Simulation summary

crystal, case, theory, remark, result
gas-phase reaction Al(iPr-amd)(CH3)2 → Al(CH3CH(CH3)NC(CH2)NCH(CH3)CH3)(CH3) + CH4, "iPr-amd: N,N'-diisopropylacetamidinate", optB88-vdW//PBE0-D3(BJ), the same calculation in ωB97M-V missed its lab check on main-group barriers, activation enthalpy at 298 K (one step) 236.6 kJ/mol
the gas-phase addition MoOCl3 + HCl → Mo(OH)Cl4, -, r²SCAN-D4//ωB97X-D3(BJ), not checked against measurements, "activation enthalpy at 298 K (from separated reactants, doublet path) 29.4 kJ/mol"
gas-phase reaction W(NMe2)5 → WH(NMe2)4 + MeN=CH2, -, r²SCAN-D4//PBE0-D3(BJ), not checked against measurements; the saddle lies below the separated products, activation enthalpy at 298 K (one step) 123.0 kJ/mol
gas-phase reaction AsH2(tBu) + HF → AsH2F + isobutane, -, ωB97M(2)//PBE0-D3(BJ), not checked against measurements; the barrier from the reactants' complex may be much higher, "activation enthalpy at 298 K (one step, from separated reactants) 233.1 kJ/mol"
gas-phase reaction GaBr3 + H2S → GaBr2(SH) + HBr, -, ωB97M(2)//PBE0-D3(BJ), not checked against measurements; the saddle lies below the separated products; the barrier from the reactants' complex may be much higher, "activation enthalpy at 298 K (one step, from separated reactants) 28.2 kJ/mol"
gas-phase reaction GaH3 → GaH + H2, -, PBE0-D3(BJ), not checked against measurements, activation enthalpy at 298 K (one step) 225.8 kJ/mol; activation entropy at 298 K and 1 bar (one step) 17 J/(mol K)
gas-phase reaction In(OiPr)3 + H2S → In(OiPr)2(SH) + iPrOH, -, CCSD(T)//PBE0-D3(BJ), not checked against measurements; the reactants first form a complex; the barrier from the reactants' complex may be much higher, "activation enthalpy at 298 K (one step, from separated reactants) -39.6 kJ/mol"
the gas-phase reaction cyclo[CH2CH2CH2CH2CH2CH2] → cyclo[CH2CH2CH2CH2CHCH] + H2, -, ωB97M(2)//ωB97M-V, the same calculation in ωB97M-V missed its lab check on main-group barriers, activation enthalpy at 298 K (one step) 506.5 kJ/mol
gas-phase reaction SbH2(NEt2) → SbH + HNEt2, -, ωB97M(2)//PBE0-D3(BJ), not checked against measurements; the products need a change of spin, activation enthalpy at 298 K (one step) 161.5 kJ/mol
gas-phase protolysis Ir(acac)3 + HCl → Ir(acac)2Cl + Hacac, "Hacac: acetylacetone (enol), acac: acetylacetonate", PW6B95-D3(BJ)//ωB97X-D3(BJ), the same calculation in ωB97M-V missed its lab check on activation energies, "activation enthalpy at 298 K (from separated reactants, singlet path) 110.4 kJ/mol"
gas-phase reaction InMe2(OiPr) + H2O → InMe2(OH) + iPrOH, -, ωB97M(2)//PBE0-D3(BJ), not checked against measurements; the saddle lies below the separated products; the reactants first form a complex; the barrier from the reactants' complex may be much higher, "activation enthalpy at 298 K (one step, from separated reactants) -55.6 kJ/mol"
gas-phase reaction AlH2(Me-amd) → AlH2(CH3) + CH3NCNCH3, "Me-amd: N,N'-dimethylacetamidinate", CCSD(T)//PBE0-D3(BJ), "the same calculation in ωB97M-V missed its lab check on main-group barriers; the saddle lies below the separated products; a bond opens before this saddle, over an unknown barrier", activation enthalpy at 298 K (one step) 255.5 kJ/mol
ligand exchange between MoF6 and SiH3N(CH3)2 to give Mo(N(CH3)2)F5 and SiH3F in the gas phase, -, ωB97M-V//ωB97X-D3(BJ), not checked against measurements, "activation enthalpy at 298 K (from separated reactants, singlet path) -5.2 kJ/mol"
ligand redistribution SiH2I2(g) + SiH3N(CH3)2(g) → SiHI2N(CH3)2(g) + SiH4(g), -, CCSD(T)//ωB97X-D3(BJ), "not checked against measurements; part of the path wasn't followed, so the barrier may be higher; its basis overbinds saddles with such heavy atoms, so the barrier is probably too low", "activation enthalpy at 298 K (from separated reactants, singlet path) 68.8 kJ/mol"
gas-phase reaction SiCl3CH3 → SiCl2CH2 + HCl, -, r²SCAN+rVV10//PBE0-D3(BJ), the same calculation in ωB97M-V missed its lab check on main-group barriers; the saddle lies below the separated products, activation enthalpy at 298 K (one step) 326.0 kJ/mol
the gas-phase reaction Si2Cl6 + HF → SiFCl3 + SiHCl3, -, ωB97M(2)//PBE0-D3(BJ), not checked against measurements; the barrier from the reactants' complex may be much higher, "activation enthalpy at 298 K (one step, from separated reactants) 179.9 kJ/mol"
gas-phase reaction Zr(OMe)3(OEt) → Zr(OH)(OMe)3 + C2H4, -, PBE0-D3(BJ), not checked against measurements, activation enthalpy at 298 K (one step) 272.1 kJ/mol; activation entropy at 298 K and 1 bar (one step) 12 J/(mol K)
the gas-phase reaction AlHMe2 + NH3 → AlHMe(NH2) + CH4, -, CCSD(T)//PBE0-D3(BJ), not checked against measurements; the barrier from the reactants' complex may be much higher, "activation enthalpy at 298 K (one step, from separated reactants) 19.2 kJ/mol"
gas-phase reaction RuF5 + SiH4 → RuHF4 + SiH3F, -, ωB97M(2)//PBE0-D3(BJ), not checked against measurements; the reactants first form a complex; oxidative addition wasn't searched, "activation enthalpy at 298 K (one step, from separated reactants) -47.6 kJ/mol"
the gas-phase reaction SiH3(NSi2H6) + NH3 → SiH2(NH2)(NSi2H6) + H2, NSi2H6: disilylamido, ωB97M(2)//PBE0-D3(BJ), not checked against measurements; the barrier from the reactants' complex may be much higher, "activation enthalpy at 298 K (one step, from separated reactants) 147.3 kJ/mol"
the gas-phase reaction TiCp2Me2 + H2O → TiCpMe2(OH) + CpH, -, ωB97M-V//PBE0-D3(BJ), not checked against measurements; the barrier from the reactants' complex may be much higher, "activation enthalpy at 298 K (one step, from separated reactants) 97.9 kJ/mol; Gibbs energy of activation at 298 K and 1 bar (one step, from separated reactants) 139 kJ/mol; Gibbs energy of activation at 500 K and 1 bar (one step, from separated reactants) 167 kJ/mol; Gibbs energy of activation at 700 K and 1 bar (one step, from separated reactants) 195 kJ/mol"
the gas-phase protolysis SiBr4 + CH3OH → SiBr3OCH3 + HBr, -, CCSD(T)//ωB97X-D3(BJ), "the same calculation in ωB97M-V missed its lab check on activation energies; its basis overbinds saddles with such heavy atoms, so the barrier is probably too low", "activation enthalpy at 298 K (from separated reactants, singlet path) 60.9 kJ/mol"
gas-phase reaction vtms → Si(CH2)(CH3)(CHCH2) + CH4, "vtms: vinyltrimethylsilane, SiC5H12", ωB97M(2)//PBE0-D3(BJ), the same calculation in ωB97M-V missed its lab check on main-group barriers, activation enthalpy at 298 K (one step) 373.0 kJ/mol
gas-phase reaction SiH2(NEt2)2 + NH3 → SiH(NH2)(NEt2)2 + H2, -, ωB97M-V//PBE0-D3(BJ), not checked against measurements; the barrier from the reactants' complex may be much higher, "activation enthalpy at 298 K (one step, from separated reactants) 137.8 kJ/mol; Gibbs energy of activation at 298 K and 1 bar (one step, from separated reactants) 190 kJ/mol; Gibbs energy of activation at 500 K and 1 bar (one step, from separated reactants) 226 kJ/mol; Gibbs energy of activation at 700 K and 1 bar (one step, from separated reactants) 260 kJ/mol"